First-principles data

Task: estimate the rev-vdW-DF2 result for the reaction Rh(acac)* + O* → Rh* + CH3C(O)2CHC(CH3)O* on Rh(211) (acac: acetylacetonate) (remark: this method puts whole depositions too far uphill).
Answer: ΔE_rxn (species adsorbed separately) 0.84 eV

Q: What does optB88-vdW//rev-vdW-DF2 give for CH₃CH₂CH₂CH_ads → CH₃CH₂CH₂C_ads + H_ads on aluminum-terminated Al₃Ti(110) (remark: not checked against measurements)?
A: The ΔE_rxn (species adsorbed separately) is 0.19 eV.